First-principles data

Au2Cs2SeS5 (#5)
functional: PBEsol
formation energy: -0.5 eV/atom

Sn2PdNiSr (#129)
functional: r2SCAN
density of states within about 0.2 eV of the Fermi level: 0.512 states/eV per atom